DFT results

rhombohedral AgCsF6 (R-3) by LMBJ (remark: doubtful) -> conduction-band effective mass 7.73 m_e
hexagonal GaPtU (P-62m) by PBEsol (remark: without LO-TO splitting) -> highest Γ-point phonon frequency 212 cm-1
hexagonal In3PtPd2Ti3 (P-62m), +3.6% uniaxial strain along [0001], other dimensions held by PBEsol -> total magnetic moment per atom 0.13 Bohr magnetons per atom
tetragonal Co6BSnPb (P42/mmc) by PBEsol -> ΔHf 0.03 eV per atom